First-principles data

Within r²SCAN+D3(BJ), selenium dioxide [Pmc21] (uniaxial strain ∥ [010]: +3%) is found to have an elastic strain energy of 1.259 meV atom⁻¹ and a longitudinal stress in uniaxial tension (+) or compression (−) of 0.940 GPa. Within OFR2, Hf3Fe2Ni [P4/mmm] (ε = +3% along [100], all other strain components zero) (remark: doubtful) is found to have an elastic strain energy of 12.11 meV atom⁻¹. Within PET-MAD-S 1.6 (machine-learned potential), Hf2CoN [Cmcm] (uniaxial strain ∥ [010]: -1.6%) is found to have an elastic strain energy of 2.921 meV atom⁻¹ and a longitudinal stress in uniaxial tension (+) or compression (−) of -4.280 GPa. Within DFT (r2SCAN), InGaAl2P4 [P-42m] (+0.8% uniaxial strain along [001]) is found to have an elastic strain energy of 0.360 meV atom⁻¹ and a longitudinal stress in uniaxial tension (+) or compression (−) of 0.694 GPa. ordered Hg0.25Cd0.75O [Pmmm] (uniaxial strain ∥ [010]: -1.5%) was studied in optB88-vdW, where its elastic strain energy equals 1.028 meV atom⁻¹ and its longitudinal stress in uniaxial tension (+) or compression (−) equals -1.612 GPa. RbTlIn2Cl4 [P2/m] (+3.6% (010) biaxial strain, out-of-plane dimension fixed) was studied in DFT (LDA), where its elastic strain energy equals 12.95 meV atom⁻¹ and its average in-plane stress (σ_xx + σ_yy)/2 (tensile > 0) equals 1.740 GPa. Within EAM (force field), Pt8NiPd [P4/m] ((001) in-plane biaxial strain of +1.6%) is found to have an elastic strain energy of 5.249 meV atom⁻¹ and an average in-plane stress (σ_xx + σ_yy)/2 (tensile > 0) of 3.462 GPa. strontium aluminate [C2] (+1.5% (010) biaxial strain, out-of-plane dimension fixed) was studied in DFT (PBEsol), where its elastic strain energy equals 3.519 meV atom⁻¹ and its average in-plane stress (σ_xx + σ_yy)/2 (tensile > 0) equals 2.674 GPa. Within vdW-DF-cx, rock salt calcium telluride [Fm-3m] ((110) in-plane biaxial strain of +1.5%) is found to have an elastic strain energy of 3.248 meV atom⁻¹ and an average in-plane stress (σ_xx + σ_yy)/2 (tensile > 0) of 1.087 GPa. Within vdW-DF, full-Heusler NbFe2Al (+2% (110) biaxial strain, out-of-plane dimension fixed) is found to have an elastic strain energy of 14.04 meV atom⁻¹ and an average in-plane stress (σ_xx + σ_yy)/2 (tensile > 0) of 8.137 GPa. Cs2SrCdCl6 [Fm-3m] ((110) in-plane biaxial strain of -0.8%) was studied in r²SCAN+D4, where its elastic strain energy equals 0.627 meV atom⁻¹ and its average in-plane stress (σ_xx + σ_yy)/2 (tensile > 0) equals -0.398 GPa. Mg2HfTiO6 [R3] (uniaxial strain ∥ [0001]: -1.5%) was studied in SevenNet-0 (machine-learned potential), where its elastic strain energy equals 1.559 meV atom⁻¹ and its longitudinal stress in uniaxial tension (+) or compression (−) equals -2.991 GPa. Within PET-OMat-S (machine-learned potential), Ni7Al [I4/mmm] ((100) in-plane biaxial strain of -1.5%) is found to have an elastic strain energy of 3.930 meV atom⁻¹ and an average in-plane stress (σ_xx + σ_yy)/2 (tensile > 0) of -3.952 GPa. AsSeCl [P3m1] ((0001) in-plane biaxial strain of +3%) was studied in r²SCAN+D4, where its elastic strain energy equals 13.26 meV atom⁻¹ and its average in-plane stress (σ_xx + σ_yy)/2 (tensile > 0) equals 2.898 GPa. wurtzite BeO [P63mc] (-1% uniaxial strain along [11-20]) was studied in DFT (r2SCAN), where its elastic strain energy equals 1.004 meV atom⁻¹ and its longitudinal stress in uniaxial tension (+) or compression (−) equals -4.261 GPa. Within DFT (r2SCAN), gold(I) sulfide [Pn-3m] (uniaxial strain ∥ [111]: -0.8%) is found to have an elastic strain energy of 0.088 meV atom⁻¹ and a longitudinal stress in uniaxial tension (+) or compression (−) of -0.141 GPa.